{"formula": "Mg2Ir2Si", "sg": "C2/m", "case": "Ag substituting for Ir, 1 in 12", "xc": "OFR2", "density of states within about 0.4 eV of the Fermi level [states/eV per atom]": 0.370}
{"formula": "CaPd3Au", "sg": "Imma", "case": "neutral Pd vacancy (next to 2 Au, 1 Ca and 6 Pd), 30-atom cell", "xc": "r2SCAN", "mean outward shift of the defect site's first shell of neighbours [Å]": -0.103, "largest shift of a host atom [Å]": 0.403}